Computed values

| Crystal | Case | Functional | Remark | Et − EV (-2/-4, m-HfO₂) [eV] | Et − EV (-3/-4, m-HfO₂) [eV] |
|---|---|---|---|---|---|
| V_O with 2 added H near the m-HfO₂(001)/a-SiO₂ interface | 5.9 Å from interface 1 in m-HfO₂ | r2SCAN | one site in one model; one charge is only metastable; an unsure charge correction; its depth differs with its charge; the same calculation in HSE06 missed its lab check | 4.80 | 4.81 |